Calculated properties

r2SCAN gives a N-for-O substitution neighboring a Mg-for-Al substitution (NO–MgAl) in alpha-Al2O3 (space group R-3c) (defect charge +2, C1 point symmetry) an average N–O bond length over 2 bonds to the defect N of 1.495 Å, a shortest Mg–O bond length at the defect of 1.869 Å and a total magnetic moment (spin contribution) of 0 Bohr magnetons.